[PBEsol+D3] Ag3 La1 Sb2 [P-3m1, #164], (10-10)-oriented surface, thickness t = 16.0 Å (remark: doubtful: it includes the strain energy of another functional's geometry): γ_surf = 1.35 J m⁻²
[HSE06 hybrid DFT] ordered AlP0.5As0.5 [C2/m, #12], neutral missing aluminum atom (V_{Al}) (next to 2 Al, 2 As and 4 P), 32-atom host supercell (remark: doubtful): N(E) within ~0.4 eV of EF = 0.278 states/eV per atom
[r²SCAN+D3(BJ)] I6 Mg2 Sr1 [C2/m, #12]: conduction-band effective mass = 0.47 m0
[r2SCAN meta-GGA] Cd1 Pb2 Se1 Te2 [Imm2, #44]: N(E) within ~0.2 eV of EF = 0.026 states/eV per atom
[r²SCAN+D3(BJ)-ATM+SOC] Al3 Ir1 Ta2 [P63/mmc, #194], (10-10)-oriented surface, thickness t = 13.3 Å: N(E) within ~0.2 eV of EF = 0.469 states/eV per atom
[HSE06 hybrid DFT] Al1 Cu1 S1 Se1 [Cc, #9], (010)-oriented surface, thickness t = 11.5 Å: electron affinity = 3.43 eV
[TASK] Br1 O2 U1 [Cmcm, #63], 2D sheet, layer number N = 1: E_vac − E_VBM = 6.18 eV
[r2SCAN meta-GGA] Ni1 Si2 Y2, film, in (001) orientation,, slab thickness of about 9 Å, indexed in the ordered cell, Y atoms nearest the surface replaced with Lu: work function φ = 3.39 eV
[r2SCAN meta-GGA] Mg2Pt4Pd2B, (101) film, about 9 Å thick ({111} on the underlying cubic axes), with Ag for the outermost Mg (remark: doubtful): N(E) within ~0.2 eV of EF = 0.542 states/eV per atom
[DFT (PBEsol)] Cu1 Pt2 Y1 [I4/mmm, #139]: ΔEf = -0.74 eV/atom
[r²SCAN+SOC] C1 S3 Te3 Y8 [R-3m, #166], neutral interstitial hydrogen atom (H_{i}), 30-atom host supercell: N(E) within ~0.4 eV of EF = 0.376 states/eV per atom
[r2SCAN meta-GGA] Cu2 Ni3 [R-3m, #166], (10-11)-oriented surface, thickness t = 6.4 Å: N(E) within ~0.2 eV of EF = 0.773 states/eV per atom, DOS spin polarization near EF = -60.67 %, largest single-site spin moment (m_max) = 0.921 Bohr magnetons